Calculated properties

compound & system & method & remark & migration barrier of the Mo vacancy (along [-111]) [eV] & migration barrier of the Mo vacancy (along [1-12]) [eV] & migration barrier of the Mo self-interstitial (along [-111]) [eV] & migration barrier of the Mo self-interstitial (along [1-12]) [eV] \\
\hline
Mo self-diffusion along the coincidence interface of Mo(110) with two sheets of graphene & matched at 16:22 surface cells, rotated by 6.2°, graphene strained by -0.1% and -2.6% & r2SCAN+rVV10 & the same calculation in r2SCAN missed its lab check; an idealized interface & 1.73 & 1.73 & 0.79 & 0.79 \\